Computed values

Compound & Space group & Case & Theory & Remark & Result \\
\hline
Si at the Ge site of monolayer GeSe in its puckered, phosphorene-type phase (free-standing) & - & - & r2SCAN+rVV10+SOC & one charge is never the lowest in HSE06 (negative U); an unsure charge correction; such values missed their lab check & (−1/−2) defect level above the top of the valence band 1.53 eV; (−1/−2) defect level below the bottom of the conduction band 0.04 eV; Fermi-level position of the -1/-2 charge-state transition, with the vacuum level as zero -3.44 eV \\
ordered GeSe$_{0.75}$S$_{0.25}$ & P-1, No. 2 & W$_{i}$ center, ordered alloy & G0W0 from r2SCAN + r2SCAN+rVV10 relaxation energies & a lower state may be missing; spin-orbit coupling matters here, and is left out; less sure for a partly filled d or f shell; a charge may not be stable; not converged with the cell's size; not checked against measurements & (+1/0) defect level above the top of the valence band 0.71 eV; (−2/−3) defect level above the top of the valence band 1.54 eV; (−3/−4) defect level above the top of the valence band 1.59 eV \\
monoclinic HfO$_{2}$ & - & C$_{O}$-Sn$_{Hf}$ associate, at the O site with 3 Hf neighbors (average distance 2.08 Å), spin moment 0 μB in the +2 charge state and 1 μB in the +1 charge state, with the +2 charge state in a metastable structure & hybrid DFT (HSE06) & one charge is never the lowest (negative U) & (+2/+1) defect level above the top of the valence band 2.30 eV; (+2/+1) defect level below the bottom of the conduction band 3.42 eV \\
ordered Hf$_{0.5}$Zr$_{0.5}$O$_{2}$ & Pc, No. 7 & La$_{Zr}$-W$_{Hf}$ associate, ordered alloy, lowest-energy configuration for each charge state & DD-r2SCAN & not checked against measurements & acceptor ionization energy (0/−1) 4.04 eV; rate of change with pressure of E$_{T}$ − E$_{V}$ for the (0/-1) level 15 meV/GPa; linear pressure coefficient of E$_{CBM}$ − ε(0/-1) -1 meV/GPa \\
MgZn3Se4 & P-43m & interstitial O, an ordered alloy & DD-RSH-CAM & a lower state may be missing; this method missed its lab check & (+1/0) defect level above the top of the valence band 0.47 eV; donor ionization energy (+1/0) 2.91 eV; (0/−2) defect level above the top of the valence band 2.19 eV; (0/−2) defect level below the bottom of the conduction band 1.18 eV \\
wurtzite AlN & - & Ir$_{Al}$ center, spin-polarized, total moment 3 μB at charge state -1 and 2 μB at charge state -2 & hybrid DFT (HSE06) & - & (−1/−2) defect level above the top of the valence band 4.30 eV; (−1/−2) defect level below the bottom of the conduction band 1.30 eV \\
ordered Mg$_{0.5}$Zn$_{0.5}$Se & P-4m2, No. 115 & Y$_{Zn}$ center, ordered alloy & DD-RSH-CAM & the carriers may be the host's own; this method missed its lab check & (+1/−1) defect level above the top of the valence band 3.58 eV; (+1/−1) defect level below the bottom of the conduction band 0.17 eV \\
greenockite (CdS) & - & K$_{Cd}$ center & DD-RSH-CAM & this method missed its lab check & (+2/+1) defect level above the top of the valence band 0.30 eV; (+2/+1) defect level below the bottom of the conduction band 2.51 eV; (+1/−1) defect level above the top of the valence band 0.83 eV; (+1/−1) defect level below the bottom of the conduction band 1.98 eV \\
ordered In$_{0.25}$Al$_{0.75}$As & P-43m, No. 215 & Ni$_{Al}$ center, ordered alloy & DD-RSH-CAM & less sure for a partly filled d or f shell; this method missed its lab check & acceptor ionization energy (0/−1) 0.12 eV; (0/−1) defect level below the bottom of the conduction band 2.14 eV \\
wurtzite ZnO & - & N$_{O}$-H$_{i}$ associate, spin state with total moment 1 μB for defect charge +1 and 0 μB for defect charge 0, metastable form of the defect at charge 0 & HISS & this method missed its lab check & (+1/0) defect level above the top of the valence band 0.99 eV; donor ionization energy (+1/0) 2.47 eV \\
bixbyite Y$_{2}$O$_{3}$ & - & Bi$_{Y}$ center, Y site type: 6 × O at mean 2.28 Å, spin polarization 1 μB at q = -3 and 0 μB at q = -4 & hybrid DFT (HSE06) & one charge is never the lowest (negative U); it has rearranged away from the named sites; the same atoms are lower as another defect & (−3/−4) defect level above the top of the valence band 5.19 eV; (−3/−4) defect level below the bottom of the conduction band 0.47 eV \\
GaInZnO$_{4}$ & R3m, No. 160 & Co$_{i}$ center & hybrid DFT (HSE06) & a lower state may be missing; less sure for a partly filled d or f shell; the host's gap may be too narrow; this method missed its lab check & (+2/+1) defect level above the top of the valence band 2.88 eV; (+2/+1) defect level below the bottom of the conduction band 0.18 eV \\
low quartz (SiO$_{2}$) & - & Al$_{Si}$-B$_{Si}$ associate, lowest-energy configuration for each charge state & DD-r2SCAN & the pair may not be bound; not checked against measurements & (−1/−2) defect level above the top of the valence band 5.52 eV; rate of change with pressure of E$_{T}$ − E$_{V}$ for the (-1/-2) level -24 meV/GPa; linear pressure coefficient of E$_{CBM}$ − ε(-1/-2) 153 meV/GPa \\
an extra Zn atom in amorphous SiBCN with 8% H & - & mean over cells' lowest sites & DFT (r2SCAN) & not checked against measurements; the glass is a bond-switching model; the guest binds to a flaw of the glass in some cells; charge or spin leaves the guest in some cells; a charge between them is left out, as it didn't stay on the guest & (+2/0) defect level above the top of the valence band 0.17 eV \\
bixbyite In2O3 & Ia-3 & interstitial F next to interstitial H, net spin 1 μB at charge +1 and 0 μB at charge 0 & DD-r2SCAN & the host itself traps this carrier about as well & (+1/0) defect level above the top of the valence band 0.76 eV; donor ionization energy (+1/0) 2.76 eV \\
zinc-blende GaSb & F-43m & Nb on Ga's site & DD-RSH-CAM & an unsure finite-size correction; spin-orbit coupling matters here, and is left out; less sure for a partly filled d or f shell & acceptor ionization energy (0/−1) 0.75 eV; (0/−1) defect level below the bottom of the conduction band 0.26 eV \\